Calculated properties

Crystal & Symmetry & Method & Result & experimental value \\
\hline
CaRh2O4 & Pnma & DFT (r2SCAN) & calculated density 6.79 g/cm3; energy above the lowest-energy combination of other phases -45 meV atom⁻¹; cohesive energy per atom 5.14 eV atom⁻¹ & - \\
VFeGe & F-43m, cubic & DFT (r2SCAN) & calculated density 6.76 g/cm3; cohesive energy per atom 4.52 eV atom⁻¹; density of states at the Fermi level 0.43 per eV per atom & - \\
NbPO5 & P2/m, monoclinic & DFT (r2SCAN) & calculated density 3.28 g/cm3; energy above the lowest-energy combination of other phases 44 meV atom⁻¹; cohesive energy per atom 6.08 eV atom⁻¹ & - \\
Hf3Nb3Sn2B & P-62m, hexagonal & DFT (r2SCAN) & calculated density 10.39 g/cm3; energy above the lowest-energy combination of other phases 74 meV atom⁻¹; cohesive energy per atom 6.06 eV atom⁻¹; density of states at the Fermi level 0.92 per eV per atom & - \\
KTl2TaS4 & I-42m, tetragonal & r²SCAN+rVV10 & calculated density 5.61 g/cm3; energy above the lowest-energy combination of other phases 7 meV atom⁻¹; cohesive energy per atom 4.30 eV atom⁻¹ & - \\
AgZnAuI4 & I-4, tetragonal & DFT (r2SCAN) & calculated density 5.91 g/cm3; cohesive energy per atom 2.19 eV atom⁻¹ & - \\
KLi6I7 & Cmc21, orthorhombic & r²SCAN+rVV10 & calculated density 3.31 g/cm3; energy above the lowest-energy combination of other phases 24 meV atom⁻¹; cohesive energy per atom 2.88 eV atom⁻¹ & - \\
Cd5O4(OH)2 & P-3m1, trigonal & r²SCAN+D4 & calculated density 7.14 g/cm3; energy above the lowest-energy combination of other phases 19 meV atom⁻¹ & - \\
Ba2CdO3 & Immm & DFT (r2SCAN) & calculated density 6.39 g/cm3; cohesive energy per atom 4.50 eV atom⁻¹ & - \\
Li4Zn3Si & P-6m2, hexagonal & r²SCAN+rVV10 & calculated density 3.27 g/cm3; cohesive energy per atom 2.21 eV atom⁻¹; density of states at the Fermi level 0.434 per eV per atom & - \\
Ca2PCl & R-3m & r²SCAN+rVV10 & calculated density 2.43 g/cm3; cohesive energy per atom 4.28 eV atom⁻¹ & - \\
Cu2CdGeS4 & Pc, monoclinic & r²SCAN+rVV10 & calculated density 4.67 g/cm3; energy above the lowest-energy combination of other phases 10 meV atom⁻¹; cohesive energy per atom 3.75 eV atom⁻¹ & Cu2CdGeS4 (orthorhombic, Pmn21): density = 4.6 g/cm³ (calculated from X-ray cell) \\